At the r²SCAN+rVV10 level, monoclinic RbLiZnCl4 (space group P2_1/m) shows a computed band gap of 4.97 eV.